DFT results

| formula | symmetry | functional | V/N [Å3/atom] |
|---|---|---|---|
| tetragonal PZT 50/50 (Pb2ZrTiO6) | P4/mmm, tetragonal | GGA-PBEsol | 13 |